Calculated properties

| Formula | Case | Method | Remark | Et − Ev (+5/+4), a-ZrO2 [eV] |
|---|---|---|---|---|
| O vacancy next to 2 substitutional N on 2 neighboring O sites, near the interface of amorphous ZrO2 on amorphous Al2O3 | d_int = 0.1 Å (in a-Al2O3, from interface #1) | DFT-r2SCAN | one site in one model; a metastable level in HSE06; involves a charge at which two N have bonded as N2 or its anion; a nearby site is lower; a lower state of another sort isn't counted; includes a wider rearrangement of the stack; the same calculation in HSE06 missed its lab check | 1.47 |